{"formula": "isolated neutral I–Au diatomic system", "case": "lowest electronic state obtained, classical binary collision, repulsive part of the potential only, energy in the centre-of-mass frame", "xc": "scalar-relativistic CCSD(T)", "remark": "not checked against measurements", "momentum-transfer cross section (at 100 eV) [Å²]": 5.81, "momentum-transfer cross section (at 300 eV) [Å²]": 3.91, "momentum-transfer cross section (at 1000 eV) [Å²]": 2.29, "momentum-transfer cross section (at 3000 eV) [Å²]": 1.28}
{"formula": "isolated neutral He–Sb diatomic system", "case": "lowest electronic state obtained, classical binary collision, repulsive part of the potential only, energy in the centre-of-mass frame", "xc": "scalar-relativistic PBE0", "remark": "not checked against measurements", "momentum-transfer cross section (at 100 eV) [Å²]": 1.82, "momentum-transfer cross section (at 300 eV) [Å²]": 0.899, "momentum-transfer cross section (at 1000 eV) [Å²]": 0.363, "momentum-transfer cross section (at 3000 eV) [Å²]": 0.135}
{"formula": "an isolated pair of neutral Al and Hf atoms", "case": "lowest electronic state found, classical scattering by the repulsive part of the potential, by centre-of-mass energy", "xc": "scalar-relativistic Hartree-Fock", "remark": "not checked against measurements", "momentum-transfer cross section (at 100 eV) [Å²]": 3.99, "momentum-transfer cross section (at 300 eV) [Å²]": 2.34, "momentum-transfer cross section (at 1000 eV) [Å²]": 1.18, "momentum-transfer cross section (at 3000 eV) [Å²]": 0.597}
{"formula": "isolated neutral B–O diatomic system", "case": "lowest electronic state obtained, classical binary collision, repulsive part of the potential only, energy in the centre-of-mass frame", "xc": "scalar-relativistic CCSD(T)", "remark": "not checked against measurements", "momentum-transfer cross section (at 100 eV) [Å²]": 1.14, "momentum-transfer cross section (at 300 eV) [Å²]": 0.564, "momentum-transfer cross section (at 1000 eV) [Å²]": 0.195, "momentum-transfer cross section (at 3000 eV) [Å²]": 0.0629}
{"formula": "isolated neutral Na–Se diatomic system", "case": "lowest electronic state obtained, classical binary collision, repulsive part of the potential only, energy in the centre-of-mass frame", "xc": "scalar-relativistic PBE0", "remark": "not checked against measurements", "momentum-transfer cross section (at 100 eV) [Å²]": 2.96, "momentum-transfer cross section (at 300 eV) [Å²]": 1.74, "momentum-transfer cross section (at 1000 eV) [Å²]": 0.858, "momentum-transfer cross section (at 3000 eV) [Å²]": 0.389}
{"formula": "isolated neutral Pd–Xe diatomic system", "case": "lowest electronic state obtained, classical binary collision, repulsive part of the potential only, energy in the centre-of-mass frame", "xc": "scalar-relativistic MP2", "remark": "not checked against measurements; less sure, as one determinant describes the pair poorly", "momentum-transfer cross section (at 300 eV) [Å²]": 3.55, "momentum-transfer cross section (at 1000 eV) [Å²]": 2.03, "momentum-transfer cross section (at 3000 eV) [Å²]": 1.10}
{"formula": "isolated neutral Ca–Ta diatomic system", "case": "lowest electronic state obtained, classical binary collision, repulsive part of the potential only, energy in the centre-of-mass frame", "xc": "scalar-relativistic CCSD(T)", "remark": "not checked against measurements; less sure, as one determinant describes the pair poorly", "momentum-transfer cross section (at 100 eV) [Å²]": 4.27, "momentum-transfer cross section (at 300 eV) [Å²]": 2.64, "momentum-transfer cross section (at 1000 eV) [Å²]": 1.44, "momentum-transfer cross section (at 3000 eV) [Å²]": 0.754}
{"formula": "an isolated pair of neutral Be and S atoms", "case": "lowest electronic state found, classical scattering by the repulsive part of the potential, by centre-of-mass energy", "xc": "scalar-relativistic CCSD(T)", "remark": "not checked against measurements", "momentum-transfer cross section (at 100 eV) [Å²]": 1.68, "momentum-transfer cross section (at 300 eV) [Å²]": 0.792, "momentum-transfer cross section (at 1000 eV) [Å²]": 0.312, "momentum-transfer cross section (at 3000 eV) [Å²]": 0.104}
{"formula": "isolated neutral F–Ta diatomic system", "case": "lowest electronic state obtained, classical binary collision, repulsive part of the potential only, energy in the centre-of-mass frame", "xc": "scalar-relativistic r2SCAN", "remark": "not checked against measurements", "momentum-transfer cross section (at 100 eV) [Å²]": 2.89, "momentum-transfer cross section (at 300 eV) [Å²]": 1.81, "momentum-transfer cross section (at 1000 eV) [Å²]": 0.963, "momentum-transfer cross section (at 3000 eV) [Å²]": 0.475}
{"formula": "isolated neutral Cr–Sb diatomic system", "case": "lowest electronic state obtained, classical binary collision, repulsive part of the potential only, energy in the centre-of-mass frame", "xc": "scalar-relativistic CCSD(T)", "remark": "not checked against measurements", "momentum-transfer cross section (at 100 eV) [Å²]": 4.63}
{"formula": "isolated neutral Zn–Sr diatomic system", "case": "lowest electronic state obtained, classical binary collision, repulsive part of the potential only, energy in the centre-of-mass frame", "xc": "scalar-relativistic MP2", "remark": "not checked against measurements; less sure, as one determinant describes the pair poorly", "momentum-transfer cross section (at 100 eV) [Å²]": 4.09, "momentum-transfer cross section (at 300 eV) [Å²]": 2.48, "momentum-transfer cross section (at 1000 eV) [Å²]": 1.39, "momentum-transfer cross section (at 3000 eV) [Å²]": 0.731}
{"formula": "isolated neutral Ar–Tc diatomic system", "case": "lowest electronic state obtained, classical binary collision, repulsive part of the potential only, energy in the centre-of-mass frame", "xc": "scalar-relativistic r2SCAN", "remark": "not checked against measurements", "momentum-transfer cross section (at 100 eV) [Å²]": 3.96, "momentum-transfer cross section (at 300 eV) [Å²]": 2.42, "momentum-transfer cross section (at 1000 eV) [Å²]": 1.26, "momentum-transfer cross section (at 3000 eV) [Å²]": 0.613}
{"formula": "an isolated pair of neutral Al and K atoms", "case": "lowest electronic state found, classical scattering by the repulsive part of the potential, by centre-of-mass energy", "xc": "scalar-relativistic CCSD(T)", "remark": "not checked against measurements", "momentum-transfer cross section (at 100 eV) [Å²]": 3.37, "momentum-transfer cross section (at 300 eV) [Å²]": 1.72, "momentum-transfer cross section (at 1000 eV) [Å²]": 0.749, "momentum-transfer cross section (at 3000 eV) [Å²]": 0.316}
{"formula": "isolated neutral S–Se diatomic system", "case": "lowest electronic state obtained, classical binary collision, repulsive part of the potential only, energy in the centre-of-mass frame", "xc": "scalar-relativistic PBE0", "remark": "not checked against measurements", "momentum-transfer cross section (at 100 eV) [Å²]": 3.66, "momentum-transfer cross section (at 300 eV) [Å²]": 2.13, "momentum-transfer cross section (at 1000 eV) [Å²]": 1.05, "momentum-transfer cross section (at 3000 eV) [Å²]": 0.499}
{"formula": "isolated neutral Si–P diatomic system", "case": "lowest electronic state obtained, classical binary collision, repulsive part of the potential only, energy in the centre-of-mass frame", "xc": "scalar-relativistic CCSD(T)", "remark": "not checked against measurements", "momentum-transfer cross section (at 100 eV) [Å²]": 2.89, "momentum-transfer cross section (at 300 eV) [Å²]": 1.52, "momentum-transfer cross section (at 1000 eV) [Å²]": 0.703, "momentum-transfer cross section (at 3000 eV) [Å²]": 0.283}
{"formula": "an isolated pair of neutral Kr and Cs atoms", "case": "lowest electronic state found, classical scattering by the repulsive part of the potential, by centre-of-mass energy", "xc": "scalar-relativistic PBE0", "remark": "not checked against measurements", "momentum-transfer cross section (at 100 eV) [Å²]": 6.09, "momentum-transfer cross section (at 300 eV) [Å²]": 3.57, "momentum-transfer cross section (at 1000 eV) [Å²]": 1.87, "momentum-transfer cross section (at 3000 eV) [Å²]": 0.978}
{"formula": "isolated neutral He–Li diatomic system", "case": "lowest electronic state obtained, classical binary collision, repulsive part of the potential only, energy in the centre-of-mass frame", "xc": "scalar-relativistic CCSD(T)", "remark": "not checked against measurements", "momentum-transfer cross section (at 100 eV) [Å²]": 0.466, "momentum-transfer cross section (at 300 eV) [Å²]": 0.138, "momentum-transfer cross section (at 1000 eV) [Å²]": 0.0290}
{"formula": "isolated neutral O–Zr diatomic system", "case": "lowest electronic state obtained, classical binary collision, repulsive part of the potential only, energy in the centre-of-mass frame", "xc": "scalar-relativistic ωB97M-V", "remark": "not checked against measurements", "momentum-transfer cross section (at 100 eV) [Å²]": 2.54, "momentum-transfer cross section (at 300 eV) [Å²]": 1.59, "momentum-transfer cross section (at 1000 eV) [Å²]": 0.787, "momentum-transfer cross section (at 3000 eV) [Å²]": 0.351}
{"formula": "isolated neutral Br–Ir diatomic system", "case": "lowest electronic state obtained, classical binary collision, repulsive part of the potential only, energy in the centre-of-mass frame", "xc": "scalar-relativistic CCSD(T)", "remark": "not checked against measurements", "momentum-transfer cross section (at 100 eV) [Å²]": 4.83, "momentum-transfer cross section (at 300 eV) [Å²]": 3.20, "momentum-transfer cross section (at 1000 eV) [Å²]": 1.82, "momentum-transfer cross section (at 3000 eV) [Å²]": 1.01}
{"formula": "an isolated pair of neutral Sn and Bi atoms", "case": "lowest electronic state found, classical scattering by the repulsive part of the potential, by centre-of-mass energy", "xc": "scalar-relativistic r2SCAN", "remark": "not checked against measurements", "momentum-transfer cross section (at 100 eV) [Å²]": 5.99, "momentum-transfer cross section (at 300 eV) [Å²]": 3.98, "momentum-transfer cross section (at 1000 eV) [Å²]": 2.33, "momentum-transfer cross section (at 3000 eV) [Å²]": 1.30}
{"formula": "isolated neutral Pd–Bi diatomic system", "case": "lowest electronic state obtained, classical binary collision, repulsive part of the potential only, energy in the centre-of-mass frame", "xc": "scalar-relativistic ωB97M-V", "remark": "not checked against measurements", "momentum-transfer cross section (at 100 eV) [Å²]": 5.79, "momentum-transfer cross section (at 300 eV) [Å²]": 3.83, "momentum-transfer cross section (at 1000 eV) [Å²]": 2.20, "momentum-transfer cross section (at 3000 eV) [Å²]": 1.24}
{"formula": "an isolated pair of neutral Cl and Ge atoms", "case": "lowest electronic state found, classical scattering by the repulsive part of the potential, by centre-of-mass energy", "xc": "scalar-relativistic MP2", "remark": "not checked against measurements", "momentum-transfer cross section (at 100 eV) [Å²]": 3.52, "momentum-transfer cross section (at 300 eV) [Å²]": 2.03, "momentum-transfer cross section (at 1000 eV) [Å²]": 1.03}
{"formula": "isolated neutral Cl–Xe diatomic system", "case": "lowest electronic state obtained, classical binary collision, repulsive part of the potential only, energy in the centre-of-mass frame", "xc": "scalar-relativistic ωB97M-V", "remark": "not checked against measurements", "momentum-transfer cross section (at 100 eV) [Å²]": 4.91, "momentum-transfer cross section (at 300 eV) [Å²]": 2.89, "momentum-transfer cross section (at 1000 eV) [Å²]": 1.41, "momentum-transfer cross section (at 3000 eV) [Å²]": 0.677}
{"formula": "isolated neutral V–Re diatomic system", "case": "lowest electronic state obtained, classical binary collision, repulsive part of the potential only, energy in the centre-of-mass frame", "xc": "scalar-relativistic CCSD(T)", "remark": "not checked against measurements", "momentum-transfer cross section (at 100 eV) [Å²]": 3.82, "momentum-transfer cross section (at 300 eV) [Å²]": 2.57, "momentum-transfer cross section (at 1000 eV) [Å²]": 1.51, "momentum-transfer cross section (at 3000 eV) [Å²]": 0.820}
{"formula": "isolated neutral Al–In diatomic system", "case": "lowest electronic state obtained, classical binary collision, repulsive part of the potential only, energy in the centre-of-mass frame", "xc": "scalar-relativistic Hartree-Fock", "remark": "not checked against measurements", "momentum-transfer cross section (at 100 eV) [Å²]": 3.82, "momentum-transfer cross section (at 300 eV) [Å²]": 2.32, "momentum-transfer cross section (at 1000 eV) [Å²]": 1.16, "momentum-transfer cross section (at 3000 eV) [Å²]": 0.551}
{"formula": "an isolated pair of neutral N atoms", "case": "lowest electronic state found, classical scattering by the repulsive part of the potential, by centre-of-mass energy", "xc": "scalar-relativistic MP2", "remark": "not checked against measurements; less sure, as one determinant describes the pair poorly", "momentum-transfer cross section (at 1000 eV) [Å²]": 0.235, "momentum-transfer cross section (at 3000 eV) [Å²]": 0.0776}
{"formula": "isolated neutral He–Sn diatomic system", "case": "lowest electronic state obtained, classical binary collision, repulsive part of the potential only, energy in the centre-of-mass frame", "xc": "scalar-relativistic CCSD(T)", "remark": "not checked against measurements", "momentum-transfer cross section (at 100 eV) [Å²]": 1.79, "momentum-transfer cross section (at 300 eV) [Å²]": 0.875, "momentum-transfer cross section (at 1000 eV) [Å²]": 0.357, "momentum-transfer cross section (at 3000 eV) [Å²]": 0.132}
{"formula": "isolated neutral Be–Kr diatomic system", "case": "lowest electronic state obtained, classical binary collision, repulsive part of the potential only, energy in the centre-of-mass frame", "xc": "scalar-relativistic CCSD(T)", "remark": "not checked against measurements", "momentum-transfer cross section (at 100 eV) [Å²]": 2.37, "momentum-transfer cross section (at 300 eV) [Å²]": 1.17, "momentum-transfer cross section (at 1000 eV) [Å²]": 0.495, "momentum-transfer cross section (at 3000 eV) [Å²]": 0.187}
{"formula": "isolated neutral N–Xe diatomic system", "case": "lowest electronic state obtained, classical binary collision, repulsive part of the potential only, energy in the centre-of-mass frame", "xc": "scalar-relativistic ωB97M-V", "remark": "not checked against measurements", "momentum-transfer cross section (at 100 eV) [Å²]": 3.20, "momentum-transfer cross section (at 300 eV) [Å²]": 1.85, "momentum-transfer cross section (at 1000 eV) [Å²]": 0.874, "momentum-transfer cross section (at 3000 eV) [Å²]": 0.388}
{"formula": "isolated neutral Y–Cs diatomic system", "case": "lowest electronic state obtained, classical binary collision, repulsive part of the potential only, energy in the centre-of-mass frame", "xc": "scalar-relativistic PBE0", "remark": "not checked against measurements", "momentum-transfer cross section (at 100 eV) [Å²]": 6.07, "momentum-transfer cross section (at 300 eV) [Å²]": 3.66, "momentum-transfer cross section (at 1000 eV) [Å²]": 1.92, "momentum-transfer cross section (at 3000 eV) [Å²]": 1.02}
{"formula": "isolated neutral Ni–Rb diatomic system", "case": "lowest electronic state obtained, classical binary collision, repulsive part of the potential only, energy in the centre-of-mass frame", "xc": "scalar-relativistic ωB97M-V", "remark": "not checked against measurements", "momentum-transfer cross section (at 100 eV) [Å²]": 3.70, "momentum-transfer cross section (at 300 eV) [Å²]": 2.36, "momentum-transfer cross section (at 1000 eV) [Å²]": 1.34, "momentum-transfer cross section (at 3000 eV) [Å²]": 0.691}
{"formula": "isolated neutral Mn–Tc diatomic system", "case": "lowest electronic state obtained, classical binary collision, repulsive part of the potential only, energy in the centre-of-mass frame", "xc": "scalar-relativistic LDA", "remark": "not checked against measurements", "momentum-transfer cross section (at 100 eV) [Å²]": 3.49, "momentum-transfer cross section (at 300 eV) [Å²]": 2.31, "momentum-transfer cross section (at 1000 eV) [Å²]": 1.35, "momentum-transfer cross section (at 3000 eV) [Å²]": 0.709}